[DFT (r2SCAN)] Ag-doped Σ7 (213̄0)[0001] symmetric tilt grain boundary of hcp Ru, Ru substitutional site, 0.8 Å off the boundary plane, 1 solute/0.61 nm² (remark: this method missed its lab check): E_seg relative to a substitutional site in bulk Ru (negative if bound) = -0.51 eV